Within DFT (LDA), rock-salt SrO with 2 Ba for Sr in 16 formula units (one quasi-random cell, stress-free, space group Fmmm, pseudocubic axes a ≤ b ≤ c) (remark: not checked against measurements) is found to have an a-axis lattice constant of 5.119 Å, a b-axis lattice constant of 5.119 Å, a c-axis length of 5.119 Å, a cell volume per formula unit of 33.53 Å3 and a maximum deviation from 90° of the angles between lattice vectors of 0.1 deg.
Within harmonic transition-state theory on rev-vdW-DF2, the reaction Co(cyclo[C(CHCH3)CHCHCHCH])(EtCp)* → Co(EtCp)* + cyclo[C(CHCH3)CHCHCHCH]* on Al/Co-terminated CoAl(110) (remark: this method missed its lab check on barriers; no saddle, as the path falls straight to the products) is found to have a log10 of the rate constant of the forward reaction in s⁻¹ at 200 °C of 10.9, a log10 of the rate constant of the forward reaction in s⁻¹ at 300 °C of 11.3, a log10 of the rate constant of the forward reaction in s⁻¹ at 400 °C of 11.7 and a log10 of the site-normalized backward rate constant in s⁻¹ at unit coverages, 300 °C of 1.6.
A C atom (in C6O5W; bonded to W, and to 2 Si and 2 Ti of the surface) of reacted W(CO)6 (split into C6O5W (on Si and Ti) and O (on Si and Ti)) on bare C54-TiSi2(001) (coverage 0.64 per nm²) was studied in r2SCAN on r2SCAN+rVV10 geometries (remark: the thin slab distorts; the surface is metastable, as it has a lower form; other products may be lower), where its ground-state Bader charge of C equals -2.21 e, its Bader charge on C in the core-hole state, including the charge of the hole equals -2.08 e and its screening electrons gained by the adsorbate with the core hole (Bader count, which overstates charge transfer) equals 0.75.
an α-In2Se3-type In2SSe2 monolayer ordered S-In-Se-In-Se upward (polar form: fourfold metal down, structure: reversed, fourfold metal up, lattice of the polar form) was studied in DFT (r2SCAN) (remark: not checked against measurements), where its VBM relative to the vacuum level above equals -5.481 eV and its CBM vs. vacuum (top surface) equals -4.069 eV.
a single Ta adatom on clean Ge(100)-p(2×2) with buckled dimers was studied in rev-vdW-DF2 (remark: the same calculation in r2SCAN+rVV10 missed its lab check on metal adatoms; it lies within the top layers, so is no ordinary adatom), where its E_ads (vs. isolated atom, negative = bound) equals -6.523 eV.
An In atom (with a share of the trapped electrons; neighbours O at 2.12, 2.14, 2.17 and 2.19 Å; nearest metal In at 3.05 Å; 2.12 Å from the defect) at an O vacancy (charge 0; the missing O was bonded to 2 In and 1 Zn; nearest metals In at 1.2 Å, In at 2.1 Å, Zn at 2.2 Å, Zn at 3.1 Å and In at 3.4 Å) in amorphous InZnO_x (In/Zn = 5/1) was studied in DFT (r2SCAN) (remark: such values missed their lab check, which had only other elements; a learned potential made the glass), where its ¹¹⁵In C_Q equals -185 MHz and its EFG asymmetry parameter η equals 0.60.
An O atom (bonded to 4 In; 3.78 Å from the defect) at interstitial H (charge -1; as a hydroxyl; nearest metals In at 2.4 Å, Ga at 2.4 Å, In at 2.6 Å, In at 2.6 Å and In at 3.1 Å) in amorphous InGaO_x (In/Ga = 2/1) was studied in DFT (r2SCAN) (remark: not checked against measurements; a learned potential made the glass; metals trap two of the electrons, and in HSE06 such forms are almost never as stable as charge +1; includes a lasting rearrangement of the glass; without the cell's charged background, about 0.2 eV higher per unit of positive charge; with the core hole its sign may differ), where its O 1s XPS binding energy shift (initial-state approximation) referenced to the mean of all O sites in the defect-free film equals 0.02 eV and its initial-state O 1s core-level binding energy shift relative to the same atom in the defect-free structure equals -0.03 eV.
Within DFT (r2SCAN), polar orthorhombic (Pca21) Hf0.5Zr0.5O2 with Ba on 6.25% of the cation sites and Ta on 12.5% of the cation sites (stress-free, one quasi-random Hf13Zr13Ta4Ba2O64 cell, uniform polarization reversal with the polar and spacer layers swapping roles) (remark: the same calculation in r2SCAN+rVV10 missed its lab check; another path to the same state is lower; real films switch at far lower fields) is found to have an Ec,int from the path's maximum slope, forward direction of 7.8 MV/cm and an intrinsic coercive field from the maximum slope of the switching path, backward of 6.5 MV/cm.
A Zn atom (bonded to 4 O; 3.69 Å from the defect) at an O vacancy (charge +2; the missing O was bonded to 1 In and 2 Ga; nearest metals Ga at 1.9 Å, Ga at 2.1 Å, In at 2.1 Å, In at 3.3 Å and Ga at 3.5 Å) in a-In–Ga–Zn–O with cation ratio In:Ga:Zn = 3:2:1 was studied in DFT (r2SCAN) (remark: such values missed their lab check; a learned potential made the glass; includes a lasting rearrangement of the glass), where its ⁶⁷Zn quadrupole coupling constant (C_Q) equals 28.3 MHz and its EFG asymmetry parameter η equals 0.51.
Within DFT (r2SCAN), substitutional H on the O site in cubic La2O3 is found to have an unpaired electron count at charge +1 of 0.0 and an unpaired electron count at charge 0 of 1.
An O atom (bonded to 1 In, 1 Ga and 1 Zn; 2.38 Å from the defect) at an O vacancy with one H 2.5 Å away (charge -1; as H on metal; the missing O was bonded to 2 In, 1 Ga and 1 Zn; the metals nearest to the vacant site are In at 1.6 Å, Ga at 1.7 Å, Zn at 2.3 Å, In at 2.6 Å and In at 3.5 Å) in amorphous In-Ga-Zn oxide (In:Ga:Zn = 2:3:1) was studied in DFT (r2SCAN) (remark: not checked against measurements; a learned potential made the glass; metals trap two of the electrons, and in HSE06 such forms are almost never as stable as charge +1; without the cell's charged background, about 0.2 eV higher per unit of positive charge; with the core hole its sign may differ), where its O 1s XPS binding energy shift (initial-state approximation) referenced to the mean of all O sites in the defect-free film equals -0.53 eV and its initial-state O 1s core-level binding energy shift relative to the same atom in the defect-free structure equals -0.07 eV.
Within r2SCAN on HSE06 geometries, substitutional Co on the Ge site in rutile GeO2 (charge 0, spin 1/2, about D2h symmetry, nucleus: Ge with 6 O at 1.87 to 1.92 Å, 3.42 Å from the atom with the most spin, mean of 4 alike) is found to have a ⁷³Ge NQCC (eQV_zz/h) of 16.6 MHz and a Voronoi spin population of the atom of 0.000 electrons.